Calculated properties

WOF₆²⁻ ion in water solution, pentagonal bipyramidal, singlet by B3LYP-D4/C-PCM with no outer waters → minimum W–F bond length 1.976 Å, largest tungsten–fluorine bond distance 2.008 Å, W–oxo bond length 1.726 Å